[SevenNet-l3i5 (machine-learned potential)] Ga₄CdMgO₈ (No. 216), neutral cadmium-on-gallium antisite defect (Cd_Ga), 28-atom cell, from the pure elements: E_form = 3.73 eV
[GGA-PBEsol] HgCdSeTe (No. 25), neutral vacancy on the selenium sublattice (V_Se), 32-atom cell, from the pure elements: E_form = 2.14 eV
[rVV10] MoN (P63/mmc), neutral N interstitial, 32-atom cell, N-rich (remark: doubtful: it includes the strain energy of another functional's geometry): E_form = 4.87 eV
[LDA] Ga₃K₂ (No. 139), neutral vacancy on the potassium sublattice (V_K) (16-fold site), 30-atom cell, K-rich: E_form = 0.78 eV
[SevenNet-l3i5 (machine-learned potential)] Ga₂In₃As₃Sb₂ (No. 8), neutral vacancy on the antimony sublattice (V_Sb) (next to 4 In), 30-atom cell, from the pure elements: E_form = 1.14 eV
[PET-OMat-S+D3(BJ) (machine-learned potential)] Cd₈SSeTe₆ (No. 25), neutral vacancy on the tellurium sublattice (V_Te) (site 1 of 3), 32-atom cell, from the pure elements: E_form = 2.38 eV
[GGA-PBEsol] ordered PbS₀.₅Se₀.₅ (No. 129), neutral sulfur-on-selenium antisite defect (S_Se), 32-atom cell, from the pure elements: E_form = -0.03 eV
[PET-OMat-S (machine-learned potential)] SnAlN₂H (No. 187), neutral aluminum-on-tin antisite defect (Al_Sn), 30-atom cell, from the pure elements: E_form = -0.97 eV
[GGA-PBEsol] rutile rhodium dioxide, neutral vacancy on the rhodium sublattice (V_Rh), 24-atom cell, O-rich: E_form = 2.30 eV
[SevenNet-0 (machine-learned potential)] ordered Zr₀.₂₅Ti₀.₇₅Si (No. 6), neutral vacancy on the zirconium sublattice (V_Zr), 32-atom cell, from the pure elements: E_form = 3.12 eV
[GGA-PBEsol] VInC₂ (No. 160), neutral vacancy on the vanadium sublattice (v_V), 28-atom cell, from the pure elements: E_form = 3.16 eV
[r²SCAN] L12 In₃Y, neutral indium-on-yttrium antisite defect (In_Y), 32-atom cell, In-rich (remark: doubtful: it includes the strain energy of another functional's geometry): E_form = 0.99 eV